Calculated properties

- triclinic LaLiO8W2 (P1, triclinic): DFT-r2SCAN total magnetic moment per atom 0.00 μB per atom
- tetragonal AsCeIr3 (P4mm, tetragonal): DFT-PBE total magnetic moment per atom 0.00 μB per atom